D022 Ga3Nb (+1.6% uniaxial deformation along [001]) was studied in DFT (r2SCAN), where its σ_uniaxial (tensile > 0) equals 3.960 GPa.

Within DFT (LDA), Mg3Cd3Se5Te (P3m1) (-0.8% uniaxial strain along [0001]) is found to have a σ_uniaxial (tensile > 0) of -0.494 GPa.

Ca2Pt5AuAl4 (Cmmm) (+1.5% uniaxial strain along [001], other dimensions held) was studied in WC, where its σ_uniaxial (tensile > 0) equals 3.966 GPa.

L12-ordered Au3Cu (-4.5% uniaxial deformation along [111]) was studied in DFT-PBEsol, where its σ_uniaxial (tensile > 0) equals -6.382 GPa.

Within mBEEF, LiSn2I5 (C2) (+2% uniaxial strain along [100], other dimensions held) is found to have a σ_uniaxial (tensile > 0) of 0.429 GPa.

Within MACE-MPA-0 (machine-learned potential), Co2PdPt5 (I4/mmm, #139) (+1.2% uniaxial deformation along [001]) is found to have a σ_uniaxial (tensile > 0) of 2.148 GPa.

AgCs3Te (P6_3/m, #176) (-1.5% [0001] uniaxial strain, lateral dimensions fixed) was studied in r²SCAN-L, where its σ_uniaxial (tensile > 0) equals -0.399 GPa.

Within MACE-MPA-0+D3(BJ) (machine-learned potential), AcN4VZn2 (I-42m, #121) (+2% uniaxial deformation along [001]) is found to have a σ_uniaxial (tensile > 0) of 1.726 GPa.